ordered Sn₀.₄Ge₀.₆Se₀.₂Te₀.₈ (space group R3m), (11-20) slab, slab thickness = 4.3 Å by HSE06 → calculated Eg (direct) 1.399 eV
ordered Ba₀.₅Sr₀.₅TaIr (space group P4mm) by r2SCAN → ρ_calc 9.904 g/cc, mean nearest-neighbour (NN) spacing 2.890 Å, Sr–neighbour distance averaged over the 14 closest atoms 3.715 Å, Ba–neighbour distance averaged over the 14 closest atoms 3.784 Å
HfSe₃, S on the Se site (S_Se) (3-fold site) in a sheet, 1/48 substitution by PET-OMAD-S (machine-learned potential) → ΔE_sub -0.21 eV
CuInTe₂ (space group I-42d), Co on the Cu site (Co_Cu), 1/8 substitution by r2SCAN+rVV10 (remark: doubtful: the moment doesn't fit the electron count, so bands are partly filled on this k-mesh) → net spin magnetisation per cell 2.234 Bohr magnetons, largest atomic spin magnetic moment 1.992 Bohr magnetons
Ba2HfSe4 (space group P21/m), neutral Se vacancy (site 1 of 3), 28-atom cell, from the pure elements by PET-OMat-S (machine-learned potential) → energy of formation 4.29 eV
Cs2SnBrI3 (space group Immm), (100) surface, 5.8 Å film by HISS → ionization potential 5.24 eV
BaCa₂La₃Ge₃Sn₃ (space group C2) by SevenNet-0 (machine-learned potential) → atomic volume 30.4 Å³ per atom
InGaO₃ (space group Cmc2₁) by HSE06+D3(BJ) → calculated VBM–CBM gap 3.21 eV [lab value: InGaO3 (β-Ga2O3 type, C2/m): band gap 3.3 eV (approximate)]
Zr₂VCoCu₂ (space group C2/m) by PET-OMat-S (machine-learned potential) → K0 130 GPa
Ag₃Zn₂Al₆ (space group R-3m), Mg on the Zn site (Mg_Zn), 1/8 substitution by r2SCAN → ΔE_sub -0.07 eV
Co₅IrPd₆ (space group Cm), close dopant pair by r2SCAN+rVV10 (remark: doubtful: it includes the strain energy of another functional's geometry) → pair interaction energy E_int (negative values indicate attraction) 0.052 eV
TaW₂Mo (space group F-43m) by EAM (force field) → K0 262 GPa
La₂ZnSi (space group P2₁/m), (010) slab, slab thickness = 10.3 Å by r2SCAN+SOC → WF 2.83 eV
TiV₃In₂C₂ (space group P3m1), Ta on the Ti site (Ta_Ti), 1/4 substitution by HSE06 → electronic density of states near the Fermi level (within about 0.4 eV) 0.426 states/eV per atom
Ruddlesden–Popper Sr₃Ti₂O₇, Co on the Ti site (Co_Ti), 1/4 substitution by r2SCAN → net spin magnetisation per cell 1 Bohr magnetons, largest atomic spin magnetic moment 0.718 Bohr magnetons
Sc₄FeAl₃ (space group P4/mmm) by SevenNet-0 (machine-learned potential) → modulus of rigidity (Hill average) 19.77 GPa, Hill-averaged Young's modulus 55.00 GPa, c11 109.8 GPa, c12 71.15 GPa, c13 77.50 GPa, c33 89.30 GPa
MgGaAlSe3Te (space group P1) by DSH → calculated VBM–CBM gap 3.15 eV
TiIrGe (space group P-62c), neutral Ti vacancy (V_Ti), 36-atom host supercell by SCAN → electronic density of states near the Fermi level (within about 0.4 eV) 0.461 states/eV per atom
epsilon-Ag3Sn (space group Pmmn), (100) surface, 9.6 Å film by PBEsol → calculated VBM–CBM gap 0.00 eV [lab value: bulk Ag3Sn (Pmmn): band gap 0 eV (a metal, no gap)]
Al₄Zr₃O₁₂ (space group R-3) by HSE06 → calculated VBM–CBM gap 5.99 eV
Hf2VS3Se3 (space group P1), neutral Hf vacancy (next to 3 S and 3 Se), 36-atom cell by LDA → electronic density of states near the Fermi level (within about 0.4 eV) 0.368 states/eV per atom, net spin magnetisation per cell 0.004 Bohr magnetons, largest atomic spin magnetic moment 0.009 Bohr magnetons
Mg₅Bi (space group P-62m), (10-10) slab, slab thickness = 14.4 Å by r2SCAN → mean nearest-neighbour (NN) spacing 3.105 Å, film thickness measured between the outermost atomic centers 12.80 Å, minimum interatomic distance 3.023 Å
RbNaMgCdBi2 (space group Pmm2) by HSE06 (remark: doubtful: it includes the strain energy of another functional's geometry) → mixing energy relative to RbNaMg₂Bi₂ and RbNaCd₂Bi₂ in the P4mm structure -5.573 meV per atom
In3Ga2N5 (space group Imm2), neutral In vacancy (site 1 of 2), 30-atom cell, from the pure elements by SevenNet-l3i5 (machine-learned potential) → energy of formation 5.98 eV
TiTe (space group Pnma), (100) slab, slab thickness = 10.1 Å by LDA → WF 4.70 eV
ordered Ga₀.₄Al₀.₆As₀.₆Sb₀.₄ (space group Imm2), (010) slab, slab thickness = 8.3 Å by LDA → EA 4.15 eV
Ga₂SbS₄ (space group I4/m) by rev-vdW-DF2 → calculated VBM–CBM gap 0.00 eV
CsCrSe2 (space group R-3m), (11-20) surface, 3.9 Å film by PBEsol → largest atomic spin magnetic moment 2.869 Bohr magnetons
CsCeS₂ (space group R-3m) by PBE0 → calculated HOMO-LUMO gap 3.089 eV, largest atomic spin magnetic moment 0.983 Bohr magnetons
RuAl₅ (space group I4/mcm), Pt on the Ru site (Pt_Ru), 1/8 substitution by HSE06 → electronic density of states near the Fermi level (within about 0.4 eV) 0.335 states/eV per atom
YPdGa₂ (space group Cmcm) by LDA → electronic density of states near the Fermi level (within about 0.4 eV) 0.431 states/eV per atom
Be₄Si₃CN₈ (space group C2) by HSE06 → atomic volume 7.7 Å³ per atom